Simulation summary

* ZrSnO4 (Pmmm), temperature: 300: DFT (r2SCAN) lattice thermal conductivity along the most conductive direction at 300 K (BTE, r2SCAN) 30.21 W m-1 K-1, directionally averaged lattice thermal conductivity κl at 300 K for a monoisotopic composition (Peierls–Boltzmann equation, r2SCAN) 24.25 W m-1 K-1, four-phonon contribution to the total scattering rate of heat-carrying phonons at 300 K (BTE, r2SCAN) 5.5 %, Λ50 at 300 K (phonon BTE, r2SCAN) 46.4 nm, lattice thermal conductivity κa at 300 K from r2SCAN BTE calculations 20.62 W m-1 K-1, lattice thermal cond. κ_latt ∥ b (T = 300 K, r2SCAN, Boltzmann eq.) 20.07 W m-1 K-1
* silver copper tantalum telluride (AgCu2TaTe4) (P-42m), temperature: 300: DFT (r2SCAN) lattice thermal conductivity along the most conductive direction at 300 K (BTE, r2SCAN) 3.86 W m-1 K-1, directionally averaged lattice thermal conductivity κl at 300 K for a monoisotopic composition (Peierls–Boltzmann equation, r2SCAN) 3.43 W m-1 K-1, four-phonon contribution to the total scattering rate of heat-carrying phonons at 300 K (BTE, r2SCAN) 10.4 %, Λ50 at 300 K (phonon BTE, r2SCAN) 89.8 nm, lattice thermal conductivity κa at 300 K from r2SCAN BTE calculations 3.86 W m-1 K-1, lattice thermal cond. κ_latt ∥ b (T = 300 K, r2SCAN, Boltzmann eq.) 3.86 W m-1 K-1
* 2H-WTe2 (P63/mmc), temperature: 300: r²SCAN+rVV10 lattice thermal conductivity along the most conductive direction at 300 K (BTE, r2SCAN) 26.20 W m-1 K-1, directionally averaged lattice thermal conductivity κl at 300 K for a monoisotopic composition (Peierls–Boltzmann equation, r2SCAN) 18.77 W m-1 K-1, four-phonon contribution to the total scattering rate of heat-carrying phonons at 300 K (BTE, r2SCAN) 3.0 %, Λ50 at 300 K (phonon BTE, r2SCAN) 122.6 nm, lattice thermal conductivity κa at 300 K from r2SCAN BTE calculations 26.20 W m-1 K-1, lattice thermal cond. κ_latt ∥ b (T = 300 K, r2SCAN, Boltzmann eq.) 26.20 W m-1 K-1
* post-perovskite CaPtO3, temperature: 300: DFT (r2SCAN) lattice thermal conductivity along the most conductive direction at 300 K (BTE, r2SCAN) 45.82 W m-1 K-1, directionally averaged lattice thermal conductivity κl at 300 K for a monoisotopic composition (Peierls–Boltzmann equation, r2SCAN) 26.88 W m-1 K-1, four-phonon contribution to the total scattering rate of heat-carrying phonons at 300 K (BTE, r2SCAN) 4.7 %, Λ50 at 300 K (phonon BTE, r2SCAN) 47.3 nm, lattice thermal conductivity κa at 300 K from r2SCAN BTE calculations 45.82 W m-1 K-1, lattice thermal cond. κ_latt ∥ b (T = 300 K, r2SCAN, Boltzmann eq.) 12.13 W m-1 K-1
* rubidium mercury aluminum telluride (RbHg2AlTe4) (P3_121), temperature: 300: DFT (r2SCAN) lattice thermal conductivity along the most conductive direction at 300 K (BTE, r2SCAN) 0.39 W m-1 K-1, directionally averaged lattice thermal conductivity κl at 300 K for a monoisotopic composition (Peierls–Boltzmann equation, r2SCAN) 0.32 W m-1 K-1, four-phonon contribution to the total scattering rate of heat-carrying phonons at 300 K (BTE, r2SCAN) 16.0 %, Λ50 at 300 K (phonon BTE, r2SCAN) 14.3 nm, lattice thermal conductivity κa at 300 K from r2SCAN BTE calculations 0.39 W m-1 K-1, lattice thermal cond. κ_latt ∥ b (T = 300 K, r2SCAN, Boltzmann eq.) 0.39 W m-1 K-1
* Ba2LaAg5Se6 (C2/m): r²SCAN+rVV10 lattice thermal conductivity along the most conductive direction at 300 K (BTE, r2SCAN) 0.64 W m-1 K-1
* zinc beryllium selenide (ZnBe4Se5) (R3m), temperature: 300: r²SCAN+rVV10 lattice thermal conductivity along the most conductive direction at 300 K (BTE, r2SCAN) 37.96 W m-1 K-1, directionally averaged lattice thermal conductivity κl at 300 K for a monoisotopic composition (Peierls–Boltzmann equation, r2SCAN) 39.19 W m-1 K-1, four-phonon contribution to the total scattering rate of heat-carrying phonons at 300 K (BTE, r2SCAN) 8.8 %, Λ50 at 300 K (phonon BTE, r2SCAN) 79.9 nm, lattice thermal conductivity κa at 300 K from r2SCAN BTE calculations 37.96 W m-1 K-1, lattice thermal cond. κ_latt ∥ b (T = 300 K, r2SCAN, Boltzmann eq.) 37.96 W m-1 K-1
* GaO (gallium(II) oxide) (Pbca), temperature: 300: DFT (r2SCAN) lattice thermal conductivity along the most conductive direction at 300 K (BTE, r2SCAN) 25.41 W m-1 K-1, directionally averaged lattice thermal conductivity κl at 300 K for a monoisotopic composition (Peierls–Boltzmann equation, r2SCAN) 23.72 W m-1 K-1, four-phonon contribution to the total scattering rate of heat-carrying phonons at 300 K (BTE, r2SCAN) 5.8 %, Λ50 at 300 K (phonon BTE, r2SCAN) 147.3 nm, lattice thermal conductivity κa at 300 K from r2SCAN BTE calculations 24.30 W m-1 K-1, lattice thermal cond. κ_latt ∥ b (T = 300 K, r2SCAN, Boltzmann eq.) 20.13 W m-1 K-1
* ordered Al2CSe0.5S0.5 (I-4): DFT (r2SCAN) lattice thermal conductivity along the most conductive direction at 300 K (BTE, r2SCAN) 34.96 W m-1 K-1
* zinc hafnium nitride (ZnHfN2) (P3m1), temperature: 300, grain: 20: DFT (r2SCAN) lattice thermal conductivity along the most conductive direction at 300 K (BTE, r2SCAN) 9.80 W m-1 K-1, directionally averaged lattice thermal conductivity κl at 300 K for a monoisotopic composition (Peierls–Boltzmann equation, r2SCAN) 9.08 W m-1 K-1, four-phonon contribution to the total scattering rate of heat-carrying phonons at 300 K (BTE, r2SCAN) 9.1 %, Λ50 at 300 K (phonon BTE, r2SCAN) 36.2 nm, lattice thermal conductivity κa at 300 K from r2SCAN BTE calculations 9.80 W m-1 K-1, lattice thermal cond. κ_latt ∥ b (T = 300 K, r2SCAN, Boltzmann eq.) 9.80 W m-1 K-1
* BaSiO3 (barium metasilicate) (P-1), temperature: 300: DFT (r2SCAN) lattice thermal conductivity along the most conductive direction at 300 K (BTE, r2SCAN) 1.49 W m-1 K-1, directionally averaged lattice thermal conductivity κl at 300 K for a monoisotopic composition (Peierls–Boltzmann equation, r2SCAN) 1.15 W m-1 K-1, four-phonon contribution to the total scattering rate of heat-carrying phonons at 300 K (BTE, r2SCAN) 10.3 %, Λ50 at 300 K (phonon BTE, r2SCAN) 11.4 nm, lattice thermal conductivity κa at 300 K from r2SCAN BTE calculations 1.09 W m-1 K-1, lattice thermal cond. κ_latt ∥ b (T = 300 K, r2SCAN, Boltzmann eq.) 1.05 W m-1 K-1
* InSbSiO6 (P312), temperature: 300: DFT (r2SCAN) lattice thermal conductivity along the most conductive direction at 300 K (BTE, r2SCAN) 17.06 W m-1 K-1, directionally averaged lattice thermal conductivity κl at 300 K for a monoisotopic composition (Peierls–Boltzmann equation, r2SCAN) 16.71 W m-1 K-1, four-phonon contribution to the total scattering rate of heat-carrying phonons at 300 K (BTE, r2SCAN) 3.0 %, Λ50 at 300 K (phonon BTE, r2SCAN) 68.0 nm, lattice thermal conductivity κa at 300 K from r2SCAN BTE calculations 17.06 W m-1 K-1, lattice thermal cond. κ_latt ∥ b (T = 300 K, r2SCAN, Boltzmann eq.) 17.06 W m-1 K-1